First-principles data

- D019 TiCo3 (space group P63/mmc): PBEsol net magnetic moment 0.68 μB per atom
- Sc4HfAl2 (space group R-3m), (11-20) surface, 9.6 Å film: r2SCAN density of states within about 0.2 eV of the Fermi level 1.067 states/eV per atom
- Sc6NiGa5 (space group Cmmm), (010) surface, 13.9 Å film: PBEsol surface energy 1.30 J/m²
- Mo<sub>10</sub>Ta(110) surface (space group C2/m), 4.1 Å thick film: r2SCAN+SOC (remark: doubtful: it includes the strain energy of another functional's geometry) surface energy 3.18 J/m²
- Mo<sub>3</sub>W<sub>2</sub>Se<sub>10</sub>, tantalum atom occupying a molybdenum lattice site (site 3 of 3) in a sheet, Ta doping level: 16.7%: r2SCAN height between the outermost atoms 3.356 Å, mean distance from the doped site to its 6 nearest neighbours 2.570 Å, change in area per atom 0.901 %
- Zn<sub>2</sub>WTi<sub>5</sub>(100) surface (space group I4/mmm), 4.5 Å thick film: r2SCAN mean distance to the nearest neighbour 2.601 Å, distance between the film's outermost nuclei 2.276 Å, shortest distance between two atoms 2.497 Å
- Ge<sub>2</sub>STe(110) surface (space group P2<sub>1</sub>/m), 16.4 Å thick film: PBEsol electron affinity 4.33 eV
- Na4BeAlSi4O12Cl (space group I-4), neutral Si vacancy, 46-atom cell, from the pure elements: SevenNet-0 (machine-learned potential) formation energy 15.09 eV
- V<sub>2</sub>W<sub>2</sub>S<sub>5</sub>Se<sub>3</sub> (space group P3m1), aluminum atom occupying a tungsten lattice site (site 2 of 2), 1/6 substitution: rVV10 density of states within about 0.4 eV of the Fermi level 0.402 states/eV per atom, spin polarisation near the Fermi level -22.99 %, net spin moment of the cell 5.242 μB, largest spin moment on one atom 0.841 μB
- TaHf<sub>2</sub>S<sub>4</sub>Se<sub>2</sub> (space group P3m1): OFR2 density of states within about 0.4 eV of the Fermi level 0.272 states/eV per atom
- Al<sub>3</sub>InP<sub>3</sub>Sb (space group R3m), neutral indium vacancy defect, 32-atom supercell: r2SCAN (remark: doubtful) net spin moment of the cell 1.074 μB
- L12 Pd<sub>3</sub>Fe, scandium atom occupying a palladium lattice site, 1/24 substitution: PBEsol substitution energy -1.71 eV
- Zn4SnSi3P8 (space group C2): M06-SX calculated band gap 2.04 eV
- Ga<sub>4</sub>Y(100) surface (space group Imma), 4.4 Å thick film: r2SCAN density of states within about 0.2 eV of the Fermi level 0.380 states/eV per atom
- La2Pd6B (space group P-3m1): r2SCAN density of states within about 0.4 eV of the Fermi level 0.324 states/eV per atom
- alpha-Pd<sub>3</sub>Nb: optB88-vdW density of states within about 0.4 eV of the Fermi level 0.528 states/eV per atom
- PbIn<sub>2</sub>ThTe<sub>4</sub> (space group P2/m), antimony atom occupying a tellurium lattice site (next to 3 In, 2 Pb and 1 Th), 1/16 substitution: r2SCAN+rVV10 (remark: doubtful: it includes the strain energy of another functional's geometry) substitution energy 1.14 eV
- Au<sub>2</sub>Ti<sub>2</sub>C(10-11) surface (space group R-3m), 10.5 Å thick film: HISS (remark: doubtful: it includes the strain energy of another functional's geometry) surface energy 1.70 J/m²
- Al<sub>6</sub>NiRu<sub>3</sub>(010) surface (space group Amm2), 8.6 Å thick film: r2SCAN surface energy 1.89 J/m²
- Mo<sub>2</sub>Nb(001) surface (space group I4/mmm), 4.8 Å thick film: r2SCAN mean distance to the nearest neighbour 2.679 Å, distance between the film's outermost nuclei 2.886 Å, shortest distance between two atoms 2.679 Å
- La<sub>2</sub>BaS<sub>4</sub> (space group I-42d), antimony atom occupying a sulfur lattice site, 1/16 substitution: r2SCAN lattice constant a 9.031 Å, lattice constant c 9.041 Å, mean distance from the doped site to its 8 nearest neighbours 3.239 Å, change in volume per atom 2.335 %
- Ga<sub>2</sub>In (space group Fd-3m), mercury atom occupying an indium lattice site, 1/8 substitution: AM05 (remark: doubtful: it includes the strain energy of another functional's geometry) substitution energy 0.02 eV
- Al<sub>8</sub>RuFe<sub>3</sub>Ti<sub>4</sub> (space group P-43m): HSE06 volume 13.4 Å³ per atom
- Al<sub>6</sub>GaYN<sub>8</sub> (space group P-42m), neutral aluminum vacancy defect (site 2 of 3), pure-element reservoirs, 32-atom supercell: PBEsol formation energy 8.53 eV